DFT results

Calculations on the (10-11) facet of YNi₂ (P6₃/mmc) (spin-paired calculation) with DFT-r2SCAN yield an electron work function of 2.87 eV.
Calculations on the (100) surface of PbPtSe (P213) with DFT-r2SCAN yield an electron work function of 4.45 eV.